Within r2SCAN+rVV10, Fm-3m Pt (100) grown on Fd-3m ZnAl2S4 (100) is found to have a shortest distance across of 2.23 Å.
Within r2SCAN+rVV10, Fm-3m Al (111) grown on P42/nmc ZrO2 (101), coincidence cell 2 is found to have a shortest distance across of 1.85 Å and an interface dipole of 0.193 eV.